Calculated properties

Within r2SCAN+rVV10, substitutional F on the Se site (FSe) in orthorhombic Sb$_{2}$Se$_{3}$ (space group Pnma) (Wyckoff position 4c, coordinated by 3 Sb at an average distance of 2.87 Å) is found to have a minimum F–Sb interatomic distance in charge state +1 of 2.02 Å, a distance of the F atom from the lattice site, charge +1 of 0.69 Å, a minimum F–Sb interatomic distance in charge state -1 of 2.00 Å and a distance of the F atom from the lattice site, charge -1 of 1.16 Å.

A Zn atom (bonded to 4 O; to 5 O without the defect; 1.94 Å from the defect) at an O vacancy (charge 0; the missing O was bonded to 3 In and 1 Zn; nearest metals In at 1.9 Å, Zn at 1.9 Å, In at 2.1 Å, In at 3.2 Å and Zn at 3.5 Å) in amorphous phase of In-Ga-Zn-O with 3:2:1 cation stoichiometry was studied in HSE06 on r2SCAN geometries (remark: such values missed their lab check; a learned potential made the glass; it may ionize in a larger cell), where its C_Q (e²qQ/h) of ⁶⁷Zn equals 20.9 MHz.